Simulation summary

When ordered GaAs₀.₇₅P₀.₂₅ [P4̄3m] is calculated with r²SCAN, the slope of Eg(T) at 300 K from lattice expansion alone is -0.13 meV/K, the implicit (lattice dilation) part of the zero-point bandgap correction is -33 meV and the ΔEg(300 K) from thermal expansion (incl. zero-point) is -52 meV.
When double perovskite strontium magnesium tungstate [I4/m] is calculated with r²SCAN, the explicit (electron-phonon) part of the temperature derivative of the energy gap at 300 K is -0.59 meV/K, the constant-volume zero-point band-gap renormalisation is -539 meV and the vibrational correction to the static bandgap at 300 K without lattice expansion is -631 meV.
We ran r²SCAN on half-Heusler BiRhTi and found that its explicit (electron-phonon) part of the temperature derivative of the energy gap at 300 K is -0.24 meV/K, its constant-volume zero-point band-gap renormalisation is -35 meV and its vibrational correction to the static bandgap at 300 K without lattice expansion is -87 meV.
When B1 zinc monoxide is calculated with r²SCAN, the explicit (electron-phonon) part of the temperature derivative of the energy gap at 300 K is -0.39 meV/K, the constant-volume zero-point band-gap renormalisation is -292 meV and the vibrational correction to the static bandgap at 300 K without lattice expansion is -343 meV.
We ran r²SCAN on pyrite-type zinc dioxide and found that its slope of Eg(T) at 300 K from lattice expansion alone is -0.06 meV/K, its implicit (lattice dilation) part of the zero-point bandgap correction is -15 meV and its ΔEg(300 K) from thermal expansion (incl. zero-point) is -25 meV.
When Ga7AlP8 [F-43m] is calculated with r²SCAN, the slope of Eg(T) at T = 300 K is -0.29 meV/K, the zero-point renormalization of the band gap is -65 meV, the band gap renormalization at 300 K is -123 meV, the ΔEg (0 K → 300 K) is -58 meV and the average electronic contribution to the dielectric constant is 9.10.
When iron trialuminide [P4₂/mnm] is calculated with r²SCAN, the slope of Eg(T) at 300 K from lattice expansion alone is 0.05 meV/K, the implicit (lattice dilation) part of the zero-point bandgap correction is 11 meV and the ΔEg(300 K) from thermal expansion (incl. zero-point) is 19 meV.
We ran r²SCAN on HgCd3S4 [P-43m] and found that its slope of Eg(T) at 300 K from lattice expansion alone is -0.02 meV/K, its implicit (lattice dilation) part of the zero-point bandgap correction is -9 meV and its ΔEg(300 K) from thermal expansion (incl. zero-point) is -10 meV.
We ran r²SCAN on zinc-blende BeS [F-43m] and found that its explicit (electron-phonon) part of the temperature derivative of the energy gap at 300 K is -0.32 meV/K, its constant-volume zero-point band-gap renormalisation is -208 meV and its vibrational correction to the static bandgap at 300 K without lattice expansion is -255 meV.
When niningerite (magnesium monosulfide) is calculated with r²SCAN, the slope of Eg(T) at 300 K from lattice expansion alone is -0.12 meV/K, the implicit (lattice dilation) part of the zero-point bandgap correction is -22 meV and the ΔEg(300 K) from thermal expansion (incl. zero-point) is -45 meV.
We ran r²SCAN on ordered CdSe₀.₂₅S₀.₇₅ [Pmn2₁] and found that its slope of Eg(T) at T = 300 K is -0.40 meV/K, its zero-point renormalization of the band gap is -90 meV, its band gap renormalization at 300 K is -175 meV, its ΔEg (0 K → 300 K) is -85 meV and its average electronic contribution to the dielectric constant is 5.60.
When ceria (CeO2) [Fm-3m] is calculated with r²SCAN, the slope of Eg(T) at 300 K from lattice expansion alone is -0.12 meV/K, the implicit (lattice dilation) part of the zero-point bandgap correction is -25 meV and the ΔEg(300 K) from thermal expansion (incl. zero-point) is -47 meV.
We ran r²SCAN on theta-aluminum(III) oxide and found that its slope of Eg(T) at T = 300 K is -0.68 meV/K, its zero-point renormalization of the band gap is -782 meV, its band gap renormalization at 300 K is -869 meV, its ΔEg (0 K → 300 K) is -87 meV and its average electronic contribution to the dielectric constant is 3.00. When Al2O3 (phase not stated) is measured, the electronic permittivity is 3.1 (square of refractive index).
When Zn₂MgS₃ [Cmc2₁] is calculated with r²SCAN, the slope of Eg(T) at 300 K from lattice expansion alone is -0.09 meV/K, the implicit (lattice dilation) part of the zero-point bandgap correction is -28 meV and the ΔEg(300 K) from thermal expansion (incl. zero-point) is -41 meV.
We ran r²SCAN on ordered InAs₀.₂₅P₀.₇₅ [Amm2] and found that its slope of Eg(T) at 300 K from lattice expansion alone is -0.07 meV/K, its implicit (lattice dilation) part of the zero-point bandgap correction is -21 meV and its ΔEg(300 K) from thermal expansion (incl. zero-point) is -29 meV.
When β-tellurium(VI) oxide is calculated with r²SCAN, the slope of Eg(T) at T = 300 K is -0.77 meV/K, the zero-point renormalization of the band gap is -480 meV, the band gap renormalization at 300 K is -601 meV, the ΔEg (0 K → 300 K) is -121 meV and the average electronic contribution to the dielectric constant is 4.50.